Q: What does DFT (r2SCAN) give for the Hᵢ–Si_As pair in zinc blende boron arsenide (charge 0) (remark: such values missed their lab check, which had only other elements; one k-point can split like atoms by about 0.3 eV)?
A: The initial-state ΔBE(B 1s) vs. defect-free crystal (single atom at r = 1.9 Å from defect center) is 0.07 eV, the initial-state ΔBE(B 1s) vs. defect-free crystal (single atom at r = 2.1 Å from defect center) is -0.61 eV, the initial-state ΔBE(B 1s) vs. defect-free crystal (single atom at r = 2.3 Å from defect center) is -0.60 eV, the initial-state ΔBE(B 1s) vs. defect-free crystal (single atom at r = 2.4 Å from defect center) is -0.59 eV, the initial-state contribution to the B 1s XPS binding-energy shift from the pristine crystal, averaged over 2 atoms 3.6 Å from the defect centre is 0.06 eV and the initial-state ΔBE(B 1s) vs. defect-free crystal (single atom at r = 3.8 Å from defect center) is 0.06 eV.